Computed values

We ran DFT (PBE) on the (100) surface of LaCuOSe (P4/nmm) (6.0 Å film) (remark: doubtful: it includes the strain energy of another functional's geometry) and found that its specific surface energy is 0.73 J m⁻².

When body-centered tetragonal indium (001) (film thickness 13.7 Å) is calculated with optB88-vdW, the specific surface energy is 0.48 J m⁻². Experiment gives In (I4/mmm) a mean surface energy of 0.6 J/m².

When WSiC<sub>2</sub> (11-20) (P6<sub>3</sub>mc, hexagonal) (film thickness 6.2 Å) is calculated with PET-OMat-S (machine-learned potential), the specific surface energy is 1.95 J m⁻².

When TaAsP (100) (C2/m, monoclinic) (film thickness 4.0 Å) is calculated with r2SCAN meta-GGA (remark: doubtful: it includes the strain energy of another functional's geometry), the specific surface energy is 1.13 J m⁻².

When the (010) surface of BiSbSe3 (Cc) (7.5 Å film) is calculated with DFT (PBEsol), the specific surface energy is 0.20 J m⁻².

When RhMnS<sub>4</sub> (010) (P2<sub>1</sub>/c, monoclinic) (film thickness 11.0 Å) is calculated with vdW-DF-C09 (remark: doubtful: it includes the strain energy of another functional's geometry), the specific surface energy is 1.58 J m⁻².

When PtPdGeSi (010) (Pmc2<sub>1</sub>, orthorhombic) (film thickness 18.5 Å) is calculated with DFT (PBE), the specific surface energy is 1.62 J m⁻².

When the (100) surface of Al3In (I4/mmm) (8.4 Å film) is calculated with DFT (PBE), the specific surface energy is 0.64 J m⁻².

When B3 magnesium oxide (110) (film thickness 6.4 Å) is calculated with r2SCAN+rVV10 (remark: doubtful: it includes the strain energy of another functional's geometry), the specific surface energy is 1.70 J m⁻². Experimentally, MgO (Fm-3m) has a mean surface energy of 1 J/m² (298 K, in vacuum).

We ran DFT-LDA on RuIr (110) (P4/mmm, tetragonal) (film thickness 9.5 Å) (remark: doubtful: it includes the strain energy of another functional's geometry) and found that its specific surface energy is 3.72 J m⁻².

When SnSi<sub>2</sub>CGe<sub>2</sub> (11-20) (P3m1, trigonal) (film thickness 7.5 Å) is calculated with PET-MAD-S 1.6 (machine-learned potential), the specific surface energy is 1.26 J m⁻².

When TaNbCN (100) (Imm2, orthorhombic) (film thickness 6.0 Å) is calculated with PET-MAD-S 1.6 (machine-learned potential), the specific surface energy is 3.20 J m⁻².

We ran DFT (PBEsol) on molybdenum (001) (Im-3m, cubic) (film thickness 6.3 Å) and found that its specific surface energy is 3.57 J m⁻². When Mo (bcc, Im-3m) is measured, the mean surface energy is 2.2 J/m².

We ran r2SCAN meta-GGA on the (10-11) surface of Ag4Al (R-3m) (7.5 Å film) and found that its specific surface energy is 0.95 J m⁻².

We ran PET-OMat-S (machine-learned potential) on Ga<sub>2</sub>Al<sub>2</sub>SbAs<sub>3</sub> (11-20) (R3m, rhombohedral) (film thickness 10.4 Å) and found that its specific surface energy is 0.55 J m⁻².

When Cd<sub>5</sub>SSe<sub>4</sub> (100) (Imm2, orthorhombic) (film thickness 8.7 Å) is calculated with r2SCAN+D3(BJ)-ATM (remark: doubtful: it includes the strain energy of another functional's geometry), the specific surface energy is 0.46 J m⁻².

We ran revPBE on NiAl<sub>5</sub> (100) (Cmmm, orthorhombic) (film thickness 7.8 Å) (remark: doubtful: it includes the strain energy of another functional's geometry) and found that its specific surface energy is 1.04 J m⁻².

We ran PET-OMat-S (machine-learned potential) on Pd<sub>2</sub>AuSn<sub>2</sub> (11-20) (P3m1, trigonal) (film thickness 8.9 Å) and found that its specific surface energy is 0.70 J m⁻².

When InGa<sub>2</sub>Al<sub>2</sub>As<sub>5</sub> (11-20) (R3m, rhombohedral) (film thickness 6.1 Å) is calculated with DFT (PBEsol), the specific surface energy is 0.72 J m⁻².

We ran DFT (PBEsol) on ScAlN<sub>2</sub> (010) (C2/m, monoclinic) (film thickness 4.5 Å) and found that its specific surface energy is 3.16 J m⁻².

When PdPt<sub>3</sub> (111) (Pm-3m, cubic) (film thickness 11.4 Å) is calculated with LDA (VWN) (remark: doubtful: it includes the strain energy of another functional's geometry), the specific surface energy is 2.10 J m⁻².

We ran MEAM (force field) on iron (110) (Fm-3m, cubic) (film thickness 9.6 Å) and found that its specific surface energy is 2.35 J m⁻². In experiments on Fe (bcc, Im-3m), the mean surface energy is 2.1 J/m².

We ran revPBE on the (11-20) surface of GaAl2AsSb2 (P3m1) (6.4 Å film) (remark: doubtful: it includes the strain energy of another functional's geometry) and found that its specific surface energy is 0.49 J m⁻².

When the (100) surface of ZrO2 (P42/nmc) (10.8 Å film) is calculated with PET-OMAD-S (machine-learned potential), the specific surface energy is 1.19 J m⁻². In the lab, ZrO2 (tetragonal, P42/nmc) shows a mean surface energy of 0.9 J/m² (powder, nanostructure, surface enthalpy, nanocrystalline, area from XRD crystallite size, oxide melt solution calorimetry).